DFT results

With DFT (LDA), we obtain for Cu2InBS4 [I-4] (remark: doubtful: it includes the strain energy of another functional's geometry) an enthalpy of mixing ΔH_mix from the I-42d end members CuInS2 and CuBS2 of 29.21 meV/atom.